Computed values

Formula	Symmetry	Theory	ΔHf [eV per atom]
KNa2Sc2TiSe6	#164	r²SCAN	-1.70
Al3C	#1	r²SCAN	-0.05
RbAgSnBi2	P-3m1	r²SCAN	-0.20
Sc4Ni2In3Si	#189	r²SCAN	-0.55
Ca5Zr3Ge6SiTeO28	#6	r²SCAN	-2.63
ZnAlGeN3	#4	r²SCAN	-0.77
HoCCl6	#2	r2SCAN+rVV10	-1.48
Zn4HfN4	#166	r²SCAN	-0.41
Ni3Te4	#12	r2SCAN+rVV10	-0.21
W3Re2B4C3	P3m1	r²SCAN	-0.31
Li3Y2Fe5Te10	#12	r²SCAN	-0.63
Ba5NiO2	P-3m1	r²SCAN	-1.27